First-principles data

With r²SCAN+rVV10, with faces that a learned potential relaxed and DFT didn't, we obtain for KHf12B16Bi7 (P3m1) a 5 nm particle formation energy from slabs optimized with a machine learning potential rather than DFT of -0.649 eV atom⁻¹.